According to GLLB-SC, KNaTl₂Cl₈ in I4̄, No. 82 (-3% uniaxial strain along [100]) (remark: doubtful) has a hole mass (harmonic mean over directions) of 2.149 m_e.
According to PBEsol, SrRhO6Br in P312 has a hole mass (harmonic mean over directions) of 1.356 m_e.
According to r²SCAN-L, Cs₂PbZn₂S₄ in C2/m, No. 12 (+1.6% biaxial strain in the (001) plane) has a hole mass (harmonic mean over directions) of 1.318 m_e, an energy relative to the unstrained cell of 1.905 meV/atom and a mean in-plane stress, positive in tension of 1.016 GPa.
According to PBEsol, Cd₃S₂Te in Cm, No. 8 (+4.5% biaxial strain in the (001) plane, other dimensions held) has a hole mass (harmonic mean over directions) of 0.214 m_e, an energy relative to the unstrained cell of 35.95 meV/atom and a mean in-plane stress, positive in tension of 4.418 GPa.
According to LDA, hexagonal ZnTiO₃ (-1% uniaxial strain along [0001]) (remark: doubtful) has a hole mass (harmonic mean over directions) of 1.420 m_e.
At the TASK level, ordered Hf₀.₇₅Zr₀.₂₅O₂ in Cc, No. 9 shows a hole mass (harmonic mean over directions) of 1.087 m_e.
According to LDA, C18H22As2O4 in P-1 (remark: doubtful) has a hole mass (harmonic mean over directions) of 3.498 m_e.
At the HLE16 level, Sr₃Sc₄O₉ in R3, No. 146 (remark: doubtful) shows a hole mass (harmonic mean over directions) of 3.033 m_e.
According to r²SCAN+D3(BJ)-ATM, vacancy-ordered double perovskite Rb₂PtCl₆ in Fm3̄m, No. 225 has a hole mass (harmonic mean over directions) of 2.678 m_e.
At the mBEEF level, C₇H₈N₄Te in P2₁, No. 4 (-2% biaxial strain in the (010) plane) (remark: doubtful) shows a hole mass (harmonic mean over directions) of 6.106 m_e.
At the HSE06+D3(BJ) level, C₁₂H₁₆CdN₂O₈ in C2/m, No. 12 (at 3 GPa) (remark: doubtful) shows a hole mass (harmonic mean over directions) of 2.891 m_e.
According to LAK, Sc2VPO8 in I-4m2 (at 1.5 GPa) has a hole mass (harmonic mean over directions) of 5.052 m_e.
At the r2SCAN level, RbLiMoO₄ in P31c, No. 159 (+0.5% biaxial strain in the (0001) plane) (remark: doubtful) shows a hole mass (harmonic mean over directions) of 3.738 m_e.
According to MN15-L, C₄H₄O₂ in P1̄, No. 2 (at 4 GPa) (remark: doubtful) has a hole mass (harmonic mean over directions) of 2.459 m_e.
According to r2SCAN, Zn4HgSeTe4 in P1 (+2.4% biaxial strain in the (001) plane, other dimensions held) has a hole mass (harmonic mean over directions) of 0.181 m_e, an energy relative to the unstrained cell of 10.84 meV/atom and a mean in-plane stress, positive in tension of 2.488 GPa.
According to r2SCAN, Cs2Ag2ZrSe4 in P1 has a hole mass (harmonic mean over directions) of 1.357 m_e and an energy relative to the C222 order with 100% unlike pairs of 116.7 meV/atom.
At the r2SCAN level, PbBeZn2Te4 in P3m1 shows a hole mass (harmonic mean over directions) of 0.351 m_e.
At the r2SCAN level, Cd2Zn3Se5 in I-4m2 (+3.6% biaxial strain in the (001) plane, other dimensions held) shows a hole mass (harmonic mean over directions) of 0.259 m_e, an energy relative to the unstrained cell of 23.51 meV/atom and a mean in-plane stress, positive in tension of 3.866 GPa.
According to r2SCAN, Sn₃ZnO₄ in Amm2, No. 38 has a hole mass (harmonic mean over directions) of 0.699 m_e.
At the BEEF-vdW level, NaSrTiNbO₆ in F4̄3m, No. 216 (remark: doubtful) shows a hole mass (harmonic mean over directions) of 1.507 m_e.
At the PBEsol level, ZnO in P3m1, No. 156 (+1.2% uniaxial strain along [11-20]) shows a hole mass (harmonic mean over directions) of 0.386 m_e, a median energy of the optical transitions of 5.720 eV, an energy relative to the unstrained cell of 0.588 meV/atom and a uniaxial stress, positive in tension of 1.390 GPa. In experiments on unstrained ZnO (wurtzite, P63mc), the hole mass is 0.59 m_e (single value).
At the r2SCAN level, BaSi₇P₁₀ in P1, No. 1 (+0.8% biaxial strain in the (001) plane) (remark: doubtful) shows a hole mass (harmonic mean over directions) of 1.314 m_e.
At the r2SCAN level, CrP₂ in P6₃/mmc, No. 194 shows a hole mass (harmonic mean over directions) of 0.680 m_e, a shear modulus (Hill average) of 76.55 GPa, a Young's modulus (Hill average) of 196.3 GPa, an elastic constant C11 of 188.1 GPa and an elastic constant C12 of 107.2 GPa.
According to AM05, Cu2MnHfS4 in Fmm2 has a hole mass (harmonic mean over directions) of 1.095 m_e and a largest spin moment on one atom of 4.067 μB.